[r²SCAN] (121) orthorhombic Ti5Ge4 surface [Pnma, orthorhombic]: electron work function = 4.3 eV
[r²SCAN] (021) C49 hafnium disilicide surface [Cmcm, orthorhombic]: electron work function = 4.8 eV; vs lab value: HfSi2 (Cmcm): work function 4.51 eV (298 K)